Computed values

Sn3TeSe6 [No. 11] by r²SCAN+rVV10 => mean Bader basin volume (Sn) 22.6 Å³, mean Bader basin volume (Te) 24.0 Å³, mean Bader basin volume (Se) 31.3 Å³
CeTaN2S [No. 99] by HSE06 => theoretical band gap 1.0 eV
BaCa2PtO5 [Immm] by r2SCAN => hole mass (along a) 0.64 m_e, hole mass (along b) 2.0 m_e
Au8Zn3In2 [No. 65] by r2SCAN => resistivity times mean free path along worst axis 11.9 ×10⁻¹⁶ Ω m²
Sc2PtAlS [No. 129] by r2SCAN => absorption of a small sphere in water (400 to 700 nm) 23 μm²/μm³, absorption of a small sphere in water (700 to 1350 nm) 7.0 μm²/μm³
TiNbSb [No. 62] by r2SCAN => states at Fermi level with spin-orbit coupling 0.54 per eV per atom
Zr3CTe3 [No. 11] by r2SCAN => theoretical band gap with spin-orbit coupling 0.00 eV
Cs2Pa3UO12 [No. 166] by r2SCAN => net spin moment (with spin-orbit coupling) 0.57 μB per formula unit